Calculated properties

With DFT-r2SCAN, we obtain for Na2AuP [Cmcm] a density of 5.28 g/cm³. Calculations on B2SO6 [Ibam] with r²SCAN+rVV10 yield a density of 2.92 g/cm³, an energy above competing phases of 30 meV/atom and a cohesive energy of 5.61 eV/atom. Calculations on Ag3CuI3Br [R3m] with r²SCAN+rVV10 yield a density of 5.64 g/cm³, an energy above competing phases of 42 meV/atom and a cohesive energy of 2.69 eV/atom. Calculations on Hf3P2 [P-3m1] with DFT-r2SCAN yield a density of 10.35 g/cm³, an energy above competing phases of 253 meV/atom, a cohesive energy of 6.23 eV/atom and a states at Fermi level of 0.69 per eV per atom. Experiment gives Hf3P2 (Pnma) a density of 11.1 g/cm³ (X-ray). With r²SCAN+rVV10, we obtain for CsTi2Bi2H [P4/mmm] a density of 7.00 g/cm³, an energy above competing phases of 14 meV/atom, a cohesive energy of 3.44 eV/atom and a states at Fermi level of 0.45 per eV per atom. With r²SCAN+rVV10, we obtain for K3AuTe2 [R-3c] a density of 3.91 g/cm³, an energy above competing phases of -14 meV/atom and a cohesive energy of 2.91 eV/atom. With DFT-PBE, we obtain for Ba4Ag3 [I-43d] a density of 5.15 g/cm³, an energy above competing phases of 28 meV/atom, a cohesive energy of 2.38 eV/atom and a states at Fermi level of 1.00 per eV per atom. With DFT-r2SCAN, we obtain for Li4PdH2F2 [I4/mmm] a density of 3.60 g/cm³, an energy above competing phases of 28 meV/atom, a cohesive energy of 3.51 eV/atom and a states at Fermi level of 0.04 per eV per atom. With DFT-r2SCAN, we obtain for Li2OsP2 [P4/mbm] a density of 6.30 g/cm³, an energy above competing phases of 38 meV/atom, a cohesive energy of 4.23 eV/atom and a states at Fermi level of 0.22 per eV per atom. Calculations on LiRh [P-6m2] with DFT-r2SCAN yield a density of 6.93 g/cm³ and a states at Fermi level of 0.38 per eV per atom. Calculations on TaWO5(ClO2) [P-1] with DFT-r2SCAN yield a density of 5.91 g/cm³, an energy above competing phases of 112 meV/atom and a cohesive energy of 5.62 eV/atom. Calculations on MgGa2As2Se4 [P-3m1] with optB86b-vdW yield a density of 4.72 g/cm³.